DFT results

Formula & System & Functional & Remark & Result \\
\hline
H2O + As(OH)2(OAs(OH)2) → 2 As(OH)3 (aqueous) & 1 molar in pure water, molecules treated as undissociated, explicit solvent omitted & LC-ωPBE-D3(BJ)/SMD//B3LYP-D4 & checked against only a few measurements & ΔrG(25 °C) -11.2 kJ/mol \\
aqueous reaction H3PO4 + [Al(OH)3(NH2)]⁻ → NH3 + [P(O)(OH)2(OAl(OH)3)]⁻ & 1 molar in pure water, molecules treated as undissociated, explicit solvent omitted & ωB97M-V/C-PCM//B3LYP-D4 & checked against only a few measurements & ΔrG(25 °C) -141.7 kJ/mol \\
aqueous reaction Si(NH2)3(N(CH3)2) + H3PO4 → CH3(NHCH3) + Si(NH2)3(OP(O)(OH)2) & 1 molar in pure water, molecules treated as undissociated, explicit solvent omitted & PBE0-D3(BJ)/SMD//B3LYP-D4 & checked against only a few measurements & ΔrG(25 °C) -105.6 kJ/mol \\
reaction HF + GeHF(SiH3)2 → GeHF2(SiH3) + SiH4 in aqueous solution & 1 molar in pure water, molecules treated as undissociated, explicit solvent omitted & r2SCAN-D4/SMD//B3LYP-D4 & checked against only a few measurements; the continuum hydrates HF too weakly & ΔrG(25 °C) -55.8 kJ/mol \\
reaction H2O + Si(OH)(GeH3)2(SiH3) → Si(OH)2(GeH3)2 + SiH4 in aqueous solution & 1 molar in pure water, molecules treated as undissociated, explicit solvent omitted & DLPNO-CCSD(T)/CBS//B3LYP-D4 plus ωB97M-V/SMD solvation & checked against only a few measurements & ΔrG(25 °C) -95.0 kJ/mol \\
reaction HF + Ge(SiH3)3(OSiH3) → GeF(SiH3)2(OSiH3) + SiH4 in aqueous solution & 1 molar in pure water, molecules treated as undissociated, explicit solvent omitted & ωB97M-V/C-PCM//B3LYP-D4 & checked against only a few measurements & ΔrG(25 °C) -54.7 kJ/mol \\
reaction CH3C(O)OOH + GeF(OH)2(SiH3) → CH3COOH + GeF(OH)2(OSiH3) in aqueous solution & 1 molar in pure water, molecules treated as undissociated, explicit solvent omitted & DLPNO-CCSD(T)/CBS//B3LYP-D4 plus ωB97M-V/SMD solvation & checked against only a few measurements & ΔrG(25 °C) -442.3 kJ/mol \\
the aqueous reaction H2O + Si(OH)3(CH(SiH3)2) → Si(OH)4 + SiH3(CH2SiH3) & undissociated molecules at 1 mol/L in pure water, no explicit solvent & LC-ωPBE-D3(BJ)/SMD//B3LYP-D4 & checked against only a few measurements & ΔrG(25 °C) -83.7 kJ/mol \\
reaction H3PO4 + GeF3(OSiH3) → P(O)(OH)2(OGeF3) + SiH3(OH) in aqueous solution & 1 molar in pure water, molecules treated as undissociated, explicit solvent omitted & ωB97M-V/C-PCM//B3LYP-D4 & checked against only a few measurements & ΔrG(25 °C) 22.7 kJ/mol \\
the aqueous reaction H2O + SiH2(OH)(SbH2) → SiH2(OH)2 + SbH3 & undissociated molecules at 1 mol/L in pure water, no explicit solvent & LC-ωPBE-D3(BJ)/SMD//B3LYP-D4 & checked against only a few measurements & ΔrG(25 °C) -77.3 kJ/mol \\
aqueous reaction HOOCCOOH + Zn(OH)(OGa(OH)2(H2O))(H2O)2 → Zn(OH)(OC(O)(C(O)(OH)))(H2O)2 + Ga(OH)3(H2O) & 1 molar in pure water, molecules treated as undissociated, explicit solvent omitted & PBE0-D3(BJ)/SMD//B3LYP-D4 & checked against only a few measurements & ΔrG(25 °C) -6.7 kJ/mol \\
reaction HF + Ge(OH)3(NHGeH3) → GeH3(NH2) + GeF(OH)3 in aqueous solution & 1 molar in pure water, molecules treated as undissociated, explicit solvent omitted & DLPNO-CCSD(T)/CBS//B3LYP-D4 plus ωB97M-V/SMD solvation & checked against only a few measurements; the continuum hydrates HF too weakly & ΔrG(25 °C) -31.4 kJ/mol \\
solution-phase process HF + [Al(OH)3(NH2)]⁻ → NH3 + [AlF(OH)3]⁻ (solvent: water) & 1 molar in pure water, molecules treated as undissociated, explicit solvent omitted & ωB97M-V/C-PCM//B3LYP-D4 & checked against only a few measurements; continuum solvation is poor at so high a charge & ΔrG(25 °C) -143.7 kJ/mol \\
reaction Br2 + In(OH)2(AsH2)(H2O) → AsH2Br + InBr(OH)2(H2O) in aqueous solution & 1 molar in pure water, molecules treated as undissociated, explicit solvent omitted & PBE0-D3(BJ)/SMD//B3LYP-D4 & checked against only a few measurements & ΔrG(25 °C) -201.5 kJ/mol \\
reaction H2O2 + Ge(OH)3(SnH3) → H2O + Ge(OH)3(OSnH3) in aqueous solution & 1 molar in pure water, molecules treated as undissociated, explicit solvent omitted & ωB97M-V/SMD//B3LYP-D4 & checked against only a few measurements & ΔrG(25 °C) -353.6 kJ/mol; ΔE_rxn (electronic) -367.5 kJ/mol \\
aqueous-phase process Si(NH2)3(NHSiF3) + H3PO4 → SiF3(NH2) + Si(NH2)3(OP(O)(OH)2) & 1 molar in pure water, molecules treated as undissociated, explicit solvent omitted & DLPNO-CCSD(T)/CBS//B3LYP-D4 plus ωB97M-V/SMD solvation & checked against only a few measurements & ΔrG(25 °C) -73.6 kJ/mol \\
reaction H2O + SiH(GeH3)(SiH3)2 → SiH(OH)(SiH3)2 + GeH4 in aqueous solution & 1 molar in pure water, molecules treated as undissociated, explicit solvent omitted & r2SCAN-D4/SMD//B3LYP-D4 & checked against only a few measurements & ΔrG(25 °C) -41.1 kJ/mol \\
aqueous reaction SiF2(NH2)(N(SiH3)2) + H3PO4 → SiF2(NH2)(OP(O)(OH)2) + SiH3(NHSiH3) & 1 molar in pure water, molecules treated as undissociated, explicit solvent omitted & r2SCAN-D4/SMD//B3LYP-D4 & checked against only a few measurements & ΔrG(25 °C) -30.2 kJ/mol \\
reaction H2O2 + GeCl(OH)2(OGeH3) → GeCl(OH)2(OOH) + GeH3(OH) in aqueous solution & 1 molar in pure water, molecules treated as undissociated, explicit solvent omitted & r2SCAN-D4/SMD//B3LYP-D4 & checked against only a few measurements & ΔrG(25 °C) 17.6 kJ/mol \\
reaction HCl + SiH2(GeH3)2 → SiH2Cl(GeH3) + GeH4 in aqueous solution & 1 molar in pure water, molecules treated as undissociated, explicit solvent omitted & PBE0-D3(BJ)/SMD//B3LYP-D4 & checked against only a few measurements & ΔrG(25 °C) -58.9 kJ/mol \\
H2O2 + Sn(OH)3(OIn(OH)2(H2O)) → Sn(OH)3(OOH) + In(OH)3(H2O) (in water) & 1 molar in pure water, molecules treated as undissociated, explicit solvent omitted & PBE0-D3(BJ)/SMD//B3LYP-D4 & checked against only a few measurements & ΔrG(25 °C) 21.5 kJ/mol \\
aqueous reaction H2O + [Si(OH)(BH3)(SiH3)2]⁻ → [Si(OH)2(BH3)(SiH3)]⁻ + SiH4 & 1 molar in pure water, molecules treated as undissociated, explicit solvent omitted & r2SCAN-D4/SMD//B3LYP-D4 & checked against only a few measurements & ΔrG(25 °C) -93.3 kJ/mol \\
aqueous reaction H2O + H16GeSi9 (SMILES [SiH2]1[SiH]2[SiH2][SiH]3[SiH2][SiH]1[SiH2][GeH]([SiH2]2)[SiH2]3) → H18GeOSi9 (SMILES [OH][GeH]1[SiH2][SiH]2[SiH2][SiH]([SiH3])[SiH2][SiH]([SiH2]2)[SiH2]1) & 1 molar in pure water, molecules treated as undissociated, explicit solvent omitted & ωB97M-V/SMD//B3LYP-D4 & checked against only a few measurements & ΔrG(25 °C) 40.4 kJ/mol; ΔE_rxn (electronic) 23.4 kJ/mol \\
HF + SiF3(OP(O)(OH)2) → SiF4 + H3PO4 (in water) & 1 molar in pure water, molecules treated as undissociated, explicit solvent omitted & r2SCAN-D4/SMD//B3LYP-D4 & checked against only a few measurements; the continuum hydrates HF too weakly & ΔrG(25 °C) -39.6 kJ/mol \\